* BiLa6O12 (R-3): r2SCAN total magnetic moment per atom 0.05 μB per atom
* Al2BiLaO6 (R3): r2SCAN total magnetic moment per atom 0.00 μB per atom
* Ba3O9Y4 (R32): r2SCAN total magnetic moment per atom 0.00 μB per atom
* Au2CdS4Sn (Pmma): r2SCAN total magnetic moment per atom 0.00 μB per atom
* GeO6Si2 (C2): r2SCAN total magnetic moment per atom 0.00 μB per atom
* Ta2WTc (Fm-3m): r2SCAN total magnetic moment per atom 0.00 μB per atom
* GdMnNi2Sb2 (I-42d): r2SCAN total magnetic moment per atom 0.49 μB per atom
* Cd2DyMg4Yb (P-4m2): r2SCAN (remark: 4f moments left out) total magnetic moment per atom 0.00 μB per atom
* Bi6Br4O6Te (I4/mmm): HSE06 total magnetic moment per atom 0.00 μB per atom
* AgAlAuGaTe4 (I-4): HSE06 total magnetic moment per atom 0.00 μB per atom
* Bi6WO12 (R-3): r2SCAN total magnetic moment per atom 0.00 μB per atom
* Cs2I5NaTeZr (I4): r2SCAN+rVV10 total magnetic moment per atom 0.00 μB per atom